First-principles data

Formula  Symmetry  System  Theory  Remark  Result
α-Al2O3  R-3c, No. 167  niobium dopant on an aluminum site, net spin moment: 2 μB for charge 0, 3 μB for charge -1  HISS  such values missed their lab check  spectral width of the emission at T = 0 K (e⁻ capture, initial q = 0) 0.74 eV; emission linewidth at 0 K for hole capture by the -1 charge state 0.76 eV
ordered Hf0.5Zr0.5O2  Pc, No. 7  chromium dopant on a hafnium site, net spin moment: 2 μB for charge 0, 3 μB for charge -1  DFT-r2SCAN  such values missed their lab check  spectral width of the emission at T = 0 K (e⁻ capture, initial q = 0) 0.58 eV
m-HfO2  -  tungsten dopant on a hafnium site complexed with an oxygen vacancy, O site with Hf coordination number 3 and average bond distance 2.08 Å, supercell moment 1 μB for charge +3, 2 μB for charge +2  DFT-r2SCAN  the spin is unsure; the pair isn't bound at some charges; such values missed their lab check  spectral width of the emission at T = 0 K (e⁻ capture, initial q = +3) 0.50 eV
MgO  Fm-3m  Sn on Mg's site, net spin 1 μB at charge +1 and 0 μB at charge 0  DFT-HSE06  one charge is never the lowest (negative U); such values missed their lab check  emission linewidth at 0 K for hole capture by the 0 charge state 0.75 eV
anatase (TiO2)  -  chromium dopant on a titanium site, net spin moment: 2 μB for charge +2, 1 μB for charge +1  HISS  the same atoms are lower as another defect; the spin is unsure; such values missed their lab check  spectral width of the emission at T = 0 K (e⁻ capture, initial q = +2) 0.64 eV
monoclinic ZrO2  P21/c  interstitial C, net spin 1 μB at charge +3 and 0 μB at charge +2, in a metastable form at charge +3  DD-r²SCAN  one charge is never the lowest (negative U); such values missed their lab check  spectral width of the emission at T = 0 K (e⁻ capture, initial q = +3) 0.70 eV
Si  -  tin substitutional complexed with a tellurium substitutional, net spin moment: 0 μB for charge +2, 1 μB for charge +1  HISS  such values missed their lab check  spectral width of the emission at T = 0 K (e⁻ capture, initial q = +2) 0.05 eV; emission linewidth at 0 K for hole capture by the +1 charge state 0.07 eV
AlN  -  chlorine dopant on a nitrogen site, net magnetization 1 μB (q = +1), 0 μB (q = 0), metastable geometry for q = 0  DD-r²SCAN  such values missed their lab check  emission linewidth at 0 K for hole capture by the 0 charge state 0.71 eV
4H-SiC  P6_3mc, No. 186  carbon-on-silicon antisite complexed with a fluorine dopant on a carbon site, hexagonal Si site plus cubic (k) C site, M(q = 0) = 1 μ_B, M(q = -1) = 0 μ_B  DD-r²SCAN  such values missed their lab check  emission linewidth at 0 K for hole capture by the -1 charge state 0.60 eV
diamond (C)  -  sulfur substitutional, net spin moment: 1 μB for charge +1, 0 μB for charge 0  DFT-r2SCAN  such values missed their lab check  emission linewidth at 0 K for hole capture by the 0 charge state 0.35 eV
β-Ga2O3  -  titanium dopant on a gallium site complexed with an oxygen vacancy, Ga site: 6-fold O coordination, mean distance 2.00 Å, O site: 3-fold Ga coordination, mean distance 1.87 Å, net moment 0 μB (q = +1) and 1 μB (q = 0)  HISS  the pair isn't bound at some charges; the host also self-traps holes; such values missed their lab check  emission linewidth at 0 K for hole capture by the 0 charge state 0.55 eV
zinc-blende InP  F-43m  interstitial In, net spin 1 μB at charge +2 and 0 μB at charge +1  HISS  such values missed their lab check  spectral width of the emission at T = 0 K (e⁻ capture, initial q = +2) 0.16 eV; emission linewidth at 0 K for hole capture by the +1 charge state 0.19 eV